Simulation summary

r2SCAN gives germanium(IV) oxide [I-42d, no. 122] a Ge 4s PDOS per atom integrated over occupied states of 0.5, an occupied Ge 4s band center relative to the valence band maximum of -6.94 eV, a Ge 4p PDOS per atom integrated over occupied states of 0.9, an occupied Ge 4p band center relative to the valence band maximum of -3.47 eV, an O 2p PDOS per atom integrated over occupied states of 5.0 and an occupied O 2p band center relative to the valence band maximum of -1.67 eV. r2SCAN gives Ba3Ga2Al4 [C2/m, no. 12] a mean Bader charge on barium atoms of 1.14 e, a mean Bader charge on gallium atoms of -1.64 e and a mean Bader charge on aluminum atoms of -0.03 e. r2SCAN+rVV10 gives BiIn3S4 [Cc, no. 9] a shear modulus of elasticity of 15.8 GPa, a tensile modulus of 41.6 GPa, a Poisson's ratio of 0.31, a crystal density of 5.57 g/cc, a bulk modulus of 35.8 GPa and a universal elastic anisotropy (AU) of 0.58. r2SCAN predicts that K2U3O8(IO3)4 [P-1, no. 2] has a C24 of -2.3 GPa, a C25 of 6.5 GPa, a C26 of -4.5 GPa, a C34 of -4.6 GPa, a C35 of -1.7 GPa and a C36 of 0.4 GPa. r2SCAN gives Sc4SiTeSe2 [P2/m, no. 10] a scandium 3d density of states at the Fermi energy per eV per scandium atom of 0.71, a silicon 3p density of states at the Fermi energy per eV per silicon atom of 0.083, a tellurium 5s density of states at the Fermi energy per eV per tellurium atom of 0.003, a tellurium 5p density of states at the Fermi energy per eV per tellurium atom of 0.065 and a selenium 4p density of states at the Fermi energy per eV per selenium atom of 0.058. r2SCAN+rVV10 predicts that La4SnBi2Se [P2/m, no. 10] has an ε1 at 633 nm of 6.9 and an imaginary dielectric function ε2(633 nm) of 8.8. r2SCAN gives La3AuIn2 [P4/mmm, no. 123] a DOS at EF with SOC of 0.79 per eV per atom. r2SCAN+rVV10 gives tellurium [C2/m, no. 12] an interband ε2 at 0.5 eV of 315, an interband ε2 at 0.75 eV of 217, an interband ε2 at 1 eV of 127, an interband ε2 at 1.25 eV of 59, an interband ε2 at 1.5 eV of 28 and an interband ε2 at 2 eV of 9.0.